| Crystal | System | Functional | Surface energy [J/m2] |
|---|---|---|---|
| distorted antiperovskite Ca₃NAs (001) | slab thickness = 6.6 Å | SevenNet-0 (machine-learned potential) | 0.58 |